Q: What does r2SCAN+rVV10 give for Fe1 Ni1 Pd1 Pt1 in P2/m?
A: The net magnetization is 1.2 μB per atom.